When monoclinic Eu3V2O8 (space group No. 5) is calculated with HSE06, the calculated direct gap Eg^dir is 1.38 eV.
When Sr3Au4Sn7 (space group C2/m) is calculated with r²SCAN, the ρλ product along the least favorable axis is 27.7 ×10⁻¹⁶ Ω m².
When hexagonal CuAuAl2O4 (space group No. 187) is calculated with r²SCAN, the elastic constant C11 is 325 GPa, the elastic constant C12 is 94.6 GPa, the elastic constant C13 is 97.2 GPa, the elastic constant C33 is 547 GPa and the elastic constant C44 is 37.7 GPa.
When orthorhombic Na2GeSiS4 (space group No. 31) is calculated with r²SCAN, the ΔE(VB1–VB2) is 0.00 eV.
When CoTa2F12 (space group P-1) is calculated with r²SCAN+U+rVV10, the elastic constant C11 is 43.1 GPa, the elastic constant C12 is 13.2 GPa, the elastic constant C13 is 12.4 GPa, the elastic constant C22 is 62.7 GPa, the elastic constant C23 is 18.3 GPa and the elastic constant C33 is 38.7 GPa.
We ran r²SCAN on orthorhombic CaZn2Ti2O7 (space group No. 44) and found that its n(Zn 3d) per atom summed over filled states is 9.9, its band center ε_3d − E_VBM of occupied Zn states is -4.71 eV, its n(Ti 3d) per atom summed over filled states is 2.0, its band center ε_3d − E_VBM of occupied Ti states is -3.36 eV, its n(O 2p) per atom summed over filled states is 5.1 and its band center ε_2p − E_VBM of occupied O states is -2.63 eV.
When cubic LiAg2AlF6 (space group No. 225) is calculated with r²SCAN shifted to the HSE06 gap, the direct absorption edge (α = 10 μm⁻¹) is 7.04 eV, the direct contribution to the absorption coefficient at 589 nm is 0.00 per μm and the ideal solar cell efficiency η (thickness L = 0.5 μm, direct absorption) is 0.0 %.
When Sc6Pt5Sn (space group P2/m) is calculated with r²SCAN, the calculated fundamental gap including spin–orbit effects is 0.00 eV.